Task: estimate the ωB97M-V/SMD//B3LYP-D4 with no outer waters result for aqueous-phase [Ta(C₅H₈NO₄)(OH)₄(H₂O)] (octahedral, singlet, ligand bound by 1 carboxyl O, protonated at amine N; ligand, in any protonation state: L-glutamate).
Answer: Wiberg index of the tantalum–carboxyl oxygen bond 0.60, smallest WBI between Ta and coordinated OH⁻ 0.73, max Wiberg BO for Ta–hydroxo bonds 0.94 and Wiberg bond index between tantalum and the aqua ligand 0.33